First-principles data

compound	symmetry	case	theory	remark	result
gaseous InMe2(NH2)	-	name: amidodimethylindium	binary-encounter-Bethe (BEB) theory on G0W0 levels//ωB97X-D3(BJ)	not checked against measurements	k_ion (Maxwellian electrons, kBT = 2 eV) 4.8e-16 m³/s; k_ion (Maxwellian electrons, kBT = 3 eV) 3.5e-15 m³/s; k_ion (Maxwellian electrons, kBT = 5 eV) 2.1e-14 m³/s; k_ion (Maxwellian electrons, kBT = 10 eV) 1e-13 m³/s
amorphous In-Ga-Zn-O (In:Ga:Zn = 1:3:6)	-	Ga atom (bonded to 4 O; 2.89 Å from the defect) at interstitial H (charge +1; as a hydroxyl; nearest metals Ga at 2.2 Å, Zn at 2.3 Å, Zn at 2.3 Å, Zn at 2.7 Å and Zn at 2.8 Å)	LAK on r2SCAN geometries	such values missed their lab check; a learned potential made the glass; includes a lasting rearrangement of the glass	⁷¹Ga quadrupolar coupling constant C_Q -25.2 MHz
Si dangling bond bonded to two O atoms and one Si atom near the interface between SiO2 and Si(110)	-	1.4 Å into the amorphous SiO2 from interface 1, total charge 0, reaction: among the atoms of Si• + H2S, a step that breaks S-H and forms Si-H	HSE	one path at one site in one model; a more direct path may be much lower; the reactants have a lower arrangement; not checked against measurements	forward reaction barrier 0.21 eV
VC	Fm-3m	O interstitial, lowest-energy site, O kicks out C and occupies its site, O coordinated by 6 V and 1 C, host C displaced off-lattice, O referenced to gas-phase O2	r²SCAN	not checked against measurements; run without spin, though r2SCAN would give the crystal moments	energy of solution ΔE_sol (ZPE not included) 0.23 eV; ZPE-corrected solution energy 0.24 eV